With PBEsol, we obtain for In₂AlGaTeSe₃ in Cm a bulk modulus of 23 GPa.
Calculations on Cs2Sn2BrCl5 in Cm with r²SCAN yield a mean Sn-site bond distance (CN = 6) of 2.923 Å.
Calculations on the zirconium titanium niobium nitride Zr₂TiNbN₄ in P3m1 with r2SCAN+SOC yield an average volume per atom of 11.1 A^3/atom.
Calculations on SrCuAsF in P4/nmm (+3.38% shear strain between [100] and [001]) with PBEsol yield a minimum optical phonon frequency ω_min at the Γ point (imaginary modes negative) of 58.25 1/cm.